DFT results

Within r2SCAN, Ag2HgGeSeS3 [Cm] is found to have a rms displacement along one axis at 298 K (Ag) of 0.224 Å, a rms displacement along one axis at 298 K (Hg) of 0.186 Å, a rms displacement along one axis at 298 K (Ge) of 0.108 Å, a rms displacement along one axis at 298 K (Se) of 0.155 Å and a rms displacement along one axis at 298 K (S) of 0.139 Å. Within r²SCAN+U, BaDyFe4O7 [P1] is found to have a rms displacement along one axis at 298 K (Ba) of 0.110 Å, a rms displacement along one axis at 298 K (Dy) of 0.079 Å, a rms displacement along one axis at 298 K (Fe) of 0.099 Å and a rms displacement along one axis at 298 K (O) of 0.108 Å. Within r2SCAN, Cu2InAlSe2S2 [C2] is found to have a rms displacement along one axis at 298 K (Cu) of 0.131 Å, a rms displacement along one axis at 298 K (In) of 0.104 Å, a rms displacement along one axis at 298 K (Al) of 0.096 Å, a rms displacement along one axis at 298 K (Se) of 0.097 Å and a rms displacement along one axis at 298 K (S) of 0.097 Å. Cu₂CdSiSe₂S₂ [No. 42] was studied in r2SCAN, where its rms displacement along one axis at 298 K (Cu) equals 0.132 Å, its rms displacement along one axis at 298 K (Cd) equals 0.126 Å, its rms displacement along one axis at 298 K (Si) equals 0.088 Å, its rms displacement along one axis at 298 K (Se) equals 0.099 Å and its rms displacement along one axis at 298 K (S) equals 0.098 Å. Within r²SCAN+rVV10, Ag₂CdSiTe₃Se [No. 8] is found to have a rms displacement along one axis at 298 K (Ag) of 0.200 Å, a rms displacement along one axis at 298 K (Cd) of 0.163 Å, a rms displacement along one axis at 298 K (Si) of 0.114 Å, a rms displacement along one axis at 298 K (Te) of 0.143 Å and a rms displacement along one axis at 298 K (Se) of 0.137 Å. BaTaNbS6 [P3] was studied in r²SCAN+rVV10, where its rms displacement along one axis at 298 K (Ba) equals 0.146 Å, its rms displacement along one axis at 298 K (Ta) equals 0.124 Å, its rms displacement along one axis at 298 K (Nb) equals 0.113 Å and its rms displacement along one axis at 298 K (S) equals 0.133 Å. Within r2SCAN, γ-MnSe is found to have a rms displacement along one axis at 298 K (Mn) of 0.135 Å and a rms displacement along one axis at 298 K (Se) of 0.126 Å. Within r2SCAN, KNaTeO₃·3H₂O [No. 159] is found to have a rms displacement along one axis at 298 K (K) of 0.141 Å, a rms displacement along one axis at 298 K (Na) of 0.127 Å, a rms displacement along one axis at 298 K (H) of 0.174 Å, a rms displacement along one axis at 298 K (Te) of 0.108 Å and a rms displacement along one axis at 298 K (O) of 0.140 Å. CaAl₂Sb₂O₇ [No. 155] was studied in r2SCAN, where its rms displacement along one axis at 298 K (Ca) equals 0.094 Å, its rms displacement along one axis at 298 K (Al) equals 0.085 Å, its rms displacement along one axis at 298 K (Sb) equals 0.087 Å and its rms displacement along one axis at 298 K (O) equals 0.106 Å. Within r²SCAN+U, InCrVF6 [P312] is found to have a rms displacement along one axis at 298 K (In) of 0.173 Å, a rms displacement along one axis at 298 K (Cr) of 0.116 Å, a rms displacement along one axis at 298 K (V) of 0.118 Å and a rms displacement along one axis at 298 K (F) of 0.147 Å. Within r²SCAN+U, Mn2FeWO6 [P1] is found to have a rms displacement along one axis at 298 K (Mn) of 0.089 Å, a rms displacement along one axis at 298 K (Fe) of 0.079 Å, a rms displacement along one axis at 298 K (W) of 0.064 Å and a rms displacement along one axis at 298 K (O) of 0.086 Å. CuInTe₂ [No. 31] was studied in r²SCAN+rVV10, where its rms displacement along one axis at 298 K (Cu) equals 0.139 Å, its rms displacement along one axis at 298 K (In) equals 0.131 Å and its rms displacement along one axis at 298 K (Te) equals 0.118 Å. Sr₂BiGaS₅ [No. 36] was studied in r²SCAN+rVV10, where its rms displacement along one axis at 298 K (Sr) equals 0.107 Å, its rms displacement along one axis at 298 K (Bi) equals 0.097 Å, its rms displacement along one axis at 298 K (Ga) equals 0.097 Å and its rms displacement along one axis at 298 K (S) equals 0.102 Å. BaAg₂SnSe₄ [No. 23] was studied in r²SCAN+rVV10, where its rms displacement along one axis at 298 K (Ag) equals 0.179 Å, its rms displacement along one axis at 298 K (Ba) equals 0.124 Å, its rms displacement along one axis at 298 K (Sn) equals 0.112 Å and its rms displacement along one axis at 298 K (Se) equals 0.123 Å. Within r2SCAN, ordered BeTe₀.₆Se₀.₄ [No. 119] is found to have a rms displacement along one axis at 298 K (Be) of 0.098 Å, a rms displacement along one axis at 298 K (Te) of 0.081 Å and a rms displacement along one axis at 298 K (Se) of 0.080 Å. Sc₂Si₃ [No. 43] was studied in r2SCAN, where its rms displacement along one axis at 298 K (Sc) equals 0.073 Å and its rms displacement along one axis at 298 K (Si) equals 0.081 Å. Within r²SCAN+U, MnCr₂F₈ [No. 121] is found to have a rms displacement along one axis at 298 K (Mn) of 0.089 Å, a rms displacement along one axis at 298 K (Cr) of 0.070 Å and a rms displacement along one axis at 298 K (F) of 0.101 Å. Within r²SCAN+rVV10, Sr₂GeSe₂S₂ [No. 40] is found to have a rms displacement along one axis at 298 K (Sr) of 0.119 Å, a rms displacement along one axis at 298 K (Ge) of 0.095 Å, a rms displacement along one axis at 298 K (Se) of 0.112 Å and a rms displacement along one axis at 298 K (S) of 0.106 Å. Ag₂BeSiSe₄ [No. 82] was studied in r2SCAN, where its rms displacement along one axis at 298 K (Ag) equals 0.168 Å, its rms displacement along one axis at 298 K (Be) equals 0.116 Å, its rms displacement along one axis at 298 K (Si) equals 0.096 Å and its rms displacement along one axis at 298 K (Se) equals 0.112 Å. Within r²SCAN+U, BaMo₃(BO₃)₄ [No. 5] is found to have a rms displacement along one axis at 298 K (Ba) of 0.085 Å, a rms displacement along one axis at 298 K (Mo) of 0.062 Å, a rms displacement along one axis at 298 K (B) of 0.074 Å and a rms displacement along one axis at 298 K (O) of 0.091 Å. SrBi2SnS6 [R3] was studied in r²SCAN+rVV10, where its rms displacement along one axis at 298 K (Sr) equals 0.129 Å, its rms displacement along one axis at 298 K (Bi) equals 0.122 Å, its rms displacement along one axis at 298 K (Sn) equals 0.106 Å and its rms displacement along one axis at 298 K (S) equals 0.126 Å. NiV₃O₈ [No. 1] was studied in r²SCAN+U, where its rms displacement along one axis at 298 K (Ni) equals 0.067 Å, its rms displacement along one axis at 298 K (V) equals 0.066 Å and its rms displacement along one axis at 298 K (O) equals 0.083 Å. ordered CdTe₀.₂S₀.₈ [No. 160] was studied in r²SCAN+rVV10, where its rms displacement along one axis at 298 K (Cd) equals 0.148 Å, its rms displacement along one axis at 298 K (Te) equals 0.156 Å and its rms displacement along one axis at 298 K (S) equals 0.127 Å. Within r2SCAN, Li₂ZnGeS₄ [No. 7] is found to have a rms displacement along one axis at 298 K (Li) of 0.142 Å, a rms displacement along one axis at 298 K (Zn) of 0.113 Å, a rms displacement along one axis at 298 K (Ge) of 0.093 Å and a rms displacement along one axis at 298 K (S) of 0.107 Å. ordered MgTe₀.₈S₀.₂ [No. 119] was studied in r²SCAN+rVV10, where its rms displacement along one axis at 298 K (Mg) equals 0.141 Å, its rms displacement along one axis at 298 K (Te) equals 0.132 Å and its rms displacement along one axis at 298 K (S) equals 0.122 Å. Within r2SCAN, BaB₅O₇F₃ [No. 36] is found to have a rms displacement along one axis at 298 K (Ba) of 0.099 Å, a rms displacement along one axis at 298 K (B) of 0.102 Å, a rms displacement along one axis at 298 K (O) of 0.117 Å and a rms displacement along one axis at 298 K (F) of 0.151 Å. MgRhF6 [P312] was studied in r2SCAN, where its rms displacement along one axis at 298 K (Mg) equals 0.087 Å, its rms displacement along one axis at 298 K (Rh) equals 0.075 Å and its rms displacement along one axis at 298 K (F) equals 0.106 Å. Within r²SCAN+rVV10, BaSiAs₂ [No. 122] is found to have a rms displacement along one axis at 298 K (Ba) of 0.110 Å, a rms displacement along one axis at 298 K (Si) of 0.091 Å and a rms displacement along one axis at 298 K (As) of 0.102 Å. Mg3In2Se6 [R3] was studied in r²SCAN+rVV10, where its rms displacement along one axis at 298 K (Mg) equals 0.130 Å, its rms displacement along one axis at 298 K (In) equals 0.124 Å and its rms displacement along one axis at 298 K (Se) equals 0.123 Å. Within r²SCAN+U, FeP3O11 [C2/c] is found to have a rms displacement along one axis at 298 K (Fe) of 0.092 Å, a rms displacement along one axis at 298 K (P) of 0.093 Å and a rms displacement along one axis at 298 K (O) of 0.121 Å. hexagonal LaPO₄ was studied in r2SCAN, where its rms displacement along one axis at 298 K (La) equals 0.077 Å, its rms displacement along one axis at 298 K (P) equals 0.079 Å and its rms displacement along one axis at 298 K (O) equals 0.104 Å. Within r2SCAN, BaRhAsO₆ [No. 149] is found to have a rms displacement along one axis at 298 K (Ba) of 0.093 Å, a rms displacement along one axis at 298 K (Rh) of 0.067 Å, a rms displacement along one axis at 298 K (As) of 0.070 Å and a rms displacement along one axis at 298 K (O) of 0.090 Å.